NiPdPuO6 (P-31c) was studied in r2SCAN+U, where its Pu 5f electron count per atom (filled states) equals 4.7, its mean energy of the filled plutonium 5f states measured from the valence band edge equals -2.01 eV, its O 2p electron count per atom (filled states) equals 4.7 and its mean energy of the filled oxygen 2p states measured from the valence band edge equals -3.18 eV. Within r2SCAN+U, O5 Pu1 U1 (C2/c) is found to have a total magnetic moment per atom of 0.00 μB/atom.